Simulation summary

LDA gives the neutral arsenic vacancy in Al2BP2As in P3m1, No. 156 (54-atom supercell, referenced to the pure elements) (remark: doubtful: it includes the strain energy of another functional's geometry) a defect formation enthalpy ΔHf of 4.0 eV.
HSE06 predicts that neutral gallium on the rhodium site (next to 2 Ga, 2 Pt and 8 Rh) in Rh6PtGa in C2/m, No. 12 (32-atom supercell, referenced to the pure elements) (remark: doubtful: it includes the strain energy of another functional's geometry) has a defect formation enthalpy ΔHf of -1.4 eV.
GGA-PBEsol gives neutral rhodium on the zirconium site in HfZrMoRh in F-43m, No. 216 (32-atom supercell, referenced to the pure elements) a defect formation enthalpy ΔHf of 0.9 eV.
LDA gives a neutral nitrogen interstitial in YCu3Al2 in P6/mmm, No. 191 (36-atom supercell, referenced to the pure elements) (remark: doubtful: it includes the strain energy of another functional's geometry) a defect formation enthalpy ΔHf of -1.9 eV.